Q: What does transition-state theory on HSE06-D3(BJ)//r2SCAN+rVV10 give for trimethylaluminium adsorbed on a-Al₂O₃ slab with 7.2 surface OH per nm² (supercell area 1.11 nm², p_gas = 10 Pa) (remark: not checked against measurements; includes a surface proton's move; one patch of a glass that a learned potential made; the slab has a lower form)?
A: The log10 of the equilibrium fractional coverage by the intact molecule, ignoring reactions (250 °C) is 0.0.

Task: estimate the ωB97M-V/SMD//B3LYP-D4 result for the first intermediate in the aqueous cleavage of the Si-Si bond of SiH(GeH3)2-SiH3 (a cluster model of SiGe) by OH⁻ (3 further explicit waters, etchant at 1 mol/L, associative path; at this point: adduct).
Answer: Si-Si Wiberg bond order (bond to the leaving group) 0.98, intrinsic atomic orbital charge on the central Si 0.55 e, intrinsic atomic orbital charge on the leaving Si 0.35 e and Si-O Wiberg bond order (new bond) 0.51

Task: estimate the ωB97M-V//ωB97X-D3(BJ) result for the gas-phase ion-pair dissociation e⁻ + Ti(O)H → TiH⁺ + O⁻ + e⁻ (remark: not checked against measurements; unsure, as CCSD(T) disagrees).
Answer: thermochemical threshold energy at 0 K 11.93 eV

Q: What does DD-r2SCAN give for a manganese interstitial defect (Mnᵢ) in diamond-cubic Ge (space group Fd3̄m) (global-minimum configuration found for each charge state)?
A: The lowest principal value of the elastic dipole (positive if it expands the crystal) (charge +1, Fermi level at the valence band top) is 4.1 eV, the middle principal value of the elastic dipole (positive if it expands the crystal) (charge +1, Fermi level at the valence band top) is 6.5 eV and the highest principal value of the elastic dipole (positive if it expands the crystal) (charge +1, Fermi level at the valence band top) is 6.5 eV.

Q: What does CCSD(T)//PBE0-D3(BJ) give for the gas-phase reaction WO2F2 + NH3 → WO2F(NH2) + HF (remark: not checked against measurements)?
A: The reaction enthalpy at 298 K is 29.9 kJ/mol.

Q: What does transition-state theory on optB88-vdW//r2SCAN+rVV10 give for the reaction O-H* + MoCl5 → O-MoCl4* + HCl on a-HfO₂ slab with 6.7 surface OH per nm² (supercell area 1.19 nm², p_gas = 10 Pa) (remark: r2SCAN+rVV10 missed its lab check on sticking probabilities; includes a rearrangement of the surface; one patch of a glass that a learned potential made; the saddle may be that of another motion; with estimated vibrations)?
A: The Arrhenius activation energy of the reaction from the adsorbed state (250 °C) is 0.77 eV and the log10 of the rate constant of the reaction from the adsorbed state in s⁻¹ (250 °C) is 4.6.

Task: estimate the RPBE result for hydrogen incorporated interstitially at the coincidence phase boundary between (111)-oriented NiSi₂ and (111)-oriented cubic (3C) SiC with each terminated by Si (areal solute density 1/1.13 nm⁻², commensurate 9:13 surface cells, θ = 13.9°, ε(SiC) = 2.9%, 2.9%) (remark: the same calculation in r2SCAN missed its lab check; an idealized interface, with no sites tried inside the SiC; the conductor would break within itself first; includes a transfer of charge that parted faces wouldn't have).
Answer: Rice-Wang change in the work of separation per solute atom (negative if embrittling) (solute on the SiC fracture surface) -1.85 eV

Q: What does HSE06 on r2SCAN geometries give for an O atom (bonded to 1 Ga and 2 Zn at 1.84 to 1.93 Å) in underdense amorphous InGaZnO₄ of density 5.24 g/cm³ (undefected host, quenched structure no. 2) (remark: such values missed their lab check; a learned potential made the glass)?
A: The quadrupole coupling C_Q of ¹⁷O is 4.25 MHz.

Task: estimate the r2SCAN meta-GGA result for wurtzite AlN co-doped with Ca (25% of cation sites) and Ge (25% of cation sites) (fully relaxed Al₂₄Ca₁₂Ge₁₂N₄₈ supercell, one special quasi-random structure).
Answer: static permittivity perpendicular to c (at fixed strain) 10.35 and static permittivity along c (at fixed strain) 11.38

Task: estimate the PBEsol on rescaled r2SCAN geometries result for the bound vacancy–chlorine pair in Ru (space group P6₃/mmc) (Cl coordinated by 9 Ru, vacancy formation energy included, Cl referenced to gas-phase Cl₂) (remark: not checked against measurements).
Answer: solution energy (without zero-point energy) 3.42 eV and solution energy (with zero-point energy from r2SCAN) 3.45 eV

Task: estimate the r2SCAN meta-GGA result for interstitial O in amorphous Ga-Zn-O with an Ga/Zn atomic ratio of 2/1 (peroxide site, bond lengths at q = 0: O(1)–Ga 1.89 Å, O(1)–Zn 2.22 Å, O(2)–Ga 1.86 Å, O(2)–Zn 2.05 Å) (remark: a learned potential made the glass; not checked against measurements, and a related check on crystals missed; a single hole may be bound too weakly; one site in one model).
Answer: transition level below conduction band (0/-1) 1.34 eV, transition level below conduction band (-1/-2) 1.56 eV, transition level above valence band (0/-1) 0.75 eV and transition level above valence band (-1/-2) 0.53 eV

Task: estimate the r2SCAN+rVV10//rev-vdW-DF2 result for CCHCHCHCHC adsorbate on Ru/Si-terminated RuSi(110) in the CsCl structure (remark: the same calculation in rev-vdW-DF2 missed its lab check).
Answer: formation energy (against CH4(g) and H2(g)) 8.42 eV